Calculations on the gas-phase dissociative electron attachment e⁻ + GaBr3 → GaBr2 + Br⁻ with r2SCAN-D4//ωB97X-D3(BJ) (remark: not checked against measurements) yield an Eth (thermochemical, 0 K) of 0.14 eV.